Calculated properties

PBE0-D3(BJ)//ωB97X-D3(BJ) run on gaseous ReO3(NH2), name: amidotrioxorhenium (remark: not checked against measurements) finished: vertical ionisation energy (VIE) = 11.04 eV, ionization energy (adiabatic) = 10.81 eV, electron affinity (vertical) = 0.86 eV, adiabatic electron affinity (EA_a) = 1.39 eV, VDE (anion) = 2.11 eV
ωB97M-V//ωB97X-D3(BJ) run on gaseous Ru(CO)(PMe3), name: carbonyl(trimethylphosphine)ruthenium (remark: not checked against measurements; a ground state's spin is unsure) finished: vertical ionisation energy (VIE) = 5.93 eV, ionization energy (adiabatic) = 5.69 eV, electron affinity (vertical) = 0.18 eV, adiabatic electron affinity (EA_a) = 0.43 eV
r2SCAN-D4//ωB97X-D3(BJ) run on gaseous FeF2(CO)3, name: tricarbonyldifluoroiron (remark: not checked against measurements) finished: vertical ionisation energy (VIE) = 8.81 eV, electron affinity (vertical) = 1.02 eV
r2SCAN-D4//ωB97X-D3(BJ) run on gaseous Se(NH2), name: amidoselenium (remark: not checked against measurements) finished: vertical ionisation energy (VIE) = 8.65 eV, ionization energy (adiabatic) = 8.60 eV, electron affinity (vertical) = 0.75 eV, adiabatic electron affinity (EA_a) = 1.28 eV, VDE (anion) = 1.53 eV
CCSD(T)//ωB97X-D3(BJ) run on gaseous TaCl3(NH2), name: amidotrichlorotantalum (remark: not checked against measurements) finished: vertical ionisation energy (VIE) = 7.05 eV, ionization energy (adiabatic) = 6.71 eV, electron affinity (vertical) = 0.65 eV, adiabatic electron affinity (EA_a) = 1.49 eV, VDE (anion) = 2.24 eV
B2GP-PLYP-D3(BJ)//ωB97X-D3(BJ) run on gaseous WCl4(NH2), name: amidotetrachlorotungsten (remark: not checked against measurements) finished: vertical ionisation energy (VIE) = 8.29 eV, ionization energy (adiabatic) = 8.15 eV, electron affinity (vertical) = 2.60 eV, adiabatic electron affinity (EA_a) = 2.85 eV, VDE (anion) = 3.06 eV
ωB97M-V//ωB97X-D3(BJ) run on gaseous Rh(iPr-amd)(CO), name: carbonyl(N,N'-diisopropylacetamidinato)rhodium (remark: not checked against measurements) finished: vertical ionisation energy (VIE) = 7.01 eV, ionization energy (adiabatic) = 6.69 eV, electron affinity (vertical) = 0.60 eV, adiabatic electron affinity (EA_a) = 1.14 eV
CCSD(T)//ωB97X-D3(BJ) run on gaseous GaF(OH)2, name: fluorodihydroxogallium (remark: not checked against measurements) finished: vertical ionisation energy (VIE) = 12.34 eV, ionization energy (adiabatic) = 11.47 eV, electron affinity (vertical) = 0.17 eV, adiabatic electron affinity (EA_a) = 0.89 eV, VDE (anion) = 2.35 eV
B2GP-PLYP-D3(BJ)//ωB97X-D3(BJ) run on gaseous MoH(CO), name: carbonylhydridomolybdenum (remark: not checked against measurements) finished: vertical ionisation energy (VIE) = 7.91 eV, ionization energy (adiabatic) = 7.01 eV
B2GP-PLYP-D3(BJ)//ωB97X-D3(BJ) run on gaseous TaCl2(NH2), name: amidodichlorotantalum (remark: not checked against measurements; a ground state's spin is unsure) finished: vertical ionisation energy (VIE) = 7.37 eV, ionization energy (adiabatic) = 6.85 eV, electron affinity (vertical) = 0.84 eV, adiabatic electron affinity (EA_a) = 0.91 eV, VDE (anion) = 1.13 eV
PBE0-D3(BJ)//ωB97X-D3(BJ) run on gaseous AlBr3(C2H4), name: tribromo(ethylene)aluminium (remark: not checked against measurements) finished: vertical ionisation energy (VIE) = 9.83 eV, ionization energy (adiabatic) = 9.46 eV, electron affinity (vertical) = 0.30 eV, adiabatic electron affinity (EA_a) = 2.07 eV, VDE (anion) = 3.27 eV
B2GP-PLYP-D3(BJ)//ωB97X-D3(BJ) run on gaseous SbEt, name: ethylantimony (remark: not checked against measurements) finished: vertical ionisation energy (VIE) = 7.85 eV, ionization energy (adiabatic) = 7.78 eV, electron affinity (vertical) = 0.92 eV, adiabatic electron affinity (EA_a) = 0.98 eV, VDE (anion) = 0.96 eV
r2SCAN-D4//ωB97X-D3(BJ) run on gaseous VO(OH)2, name: dihydroxooxovanadium (remark: not checked against measurements) finished: vertical ionisation energy (VIE) = 8.81 eV, ionization energy (adiabatic) = 8.54 eV, electron affinity (vertical) = 0.64 eV, adiabatic electron affinity (EA_a) = 1.01 eV, VDE (anion) = 1.55 eV
ωB97M-V//ωB97X-D3(BJ) run on gaseous Zr(NMe2)(OH), name: (dimethylamido)(hydroxo)zirconium (remark: not checked against measurements; a ground state's spin is unsure; spin-contaminated) finished: vertical ionisation energy (VIE) = 5.91 eV, ionization energy (adiabatic) = 5.66 eV, electron affinity (vertical) = 0.27 eV, adiabatic electron affinity (EA_a) = 0.47 eV
PBE0-D3(BJ)//ωB97X-D3(BJ) run on gaseous Si(tBu)Cl2, name: (tert-butyl)dichlorosilicon (remark: not checked against measurements) finished: vertical ionisation energy (VIE) = 8.09 eV, ionization energy (adiabatic) = 7.06 eV, electron affinity (vertical) = 1.25 eV, VDE (anion) = 2.77 eV
CCSD(T)//ωB97X-D3(BJ) run on gaseous RuCl(NH2), name: amidochlororuthenium (remark: not checked against measurements) finished: vertical ionisation energy (VIE) = 8.80 eV, ionization energy (adiabatic) = 8.46 eV, electron affinity (vertical) = 1.87 eV, adiabatic electron affinity (EA_a) = 1.95 eV
r2SCAN-D4//ωB97X-D3(BJ) run on gaseous HfMe3, name: trimethylhafnium (remark: not checked against measurements) finished: vertical ionisation energy (VIE) = 6.62 eV, ionization energy (adiabatic) = 6.19 eV, electron affinity (vertical) = 0.27 eV, adiabatic electron affinity (EA_a) = 0.35 eV, VDE (anion) = 0.38 eV
ωB97M-V//ωB97X-D3(BJ) run on gaseous Ga(C5Me5)Me2, name: dimethyl(pentamethylcyclopentadienyl)gallium (remark: not checked against measurements) finished: vertical ionisation energy (VIE) = 7.29 eV, adiabatic IP (cation undergoes rearrangement) = 6.76 eV, EA (adiabatic, to the rearranged anion) = 0.06 eV, VDE of the rearranged anion = 1.06 eV
CCSD(T)//ωB97X-D3(BJ) run on gaseous InMe(NCO), name: (isocyanato)(methyl)indium (remark: not checked against measurements) finished: vertical ionisation energy (VIE) = 7.95 eV, ionization energy (adiabatic) = 6.99 eV, electron affinity (vertical) = 1.87 eV, adiabatic electron affinity (EA_a) = 2.32 eV, VDE (anion) = 2.60 eV
PBE0-D3(BJ)//ωB97X-D3(BJ) run on gaseous TeOCl, name: chlorooxotellurium (remark: not checked against measurements) finished: vertical ionisation energy (VIE) = 9.30 eV, ionization energy (adiabatic) = 9.24 eV, electron affinity (vertical) = 1.89 eV
B2GP-PLYP-D3(BJ)//ωB97X-D3(BJ) run on gaseous AlHCl, name: chlorohydridoaluminium (remark: not checked against measurements) finished: vertical ionisation energy (VIE) = 8.29 eV, electron affinity (vertical) = 1.06 eV, adiabatic electron affinity (EA_a) = 1.48 eV, VDE (anion) = 1.84 eV
PBE0-D3(BJ)//ωB97X-D3(BJ) run on gaseous SiF3(OiPr), name: trifluoro(isopropoxy)silane (remark: not checked against measurements) finished: vertical ionisation energy (VIE) = 11.22 eV, ionization energy (adiabatic) = 10.26 eV
r2SCAN-D4//ωB97X-D3(BJ) run on gaseous AlH3(CO), name: carbonyltrihydridoaluminium (remark: not checked against measurements) finished: vertical ionisation energy (VIE) = 10.51 eV, adiabatic IE to a weakly bound cationic complex of fragments = 8.82 eV, adiabatic electron affinity (EA_a) = 0.91 eV, VDE (anion) = 1.73 eV
CCSD(T)//ωB97X-D3(BJ) run on gaseous 1,3-C4F6, name: hexafluoro-1,3-butadiene finished: vertical ionisation energy (VIE) = 10.28 eV, ionization energy (adiabatic) = 9.28 eV, adiabatic electron affinity (EA_a) = 0.22 eV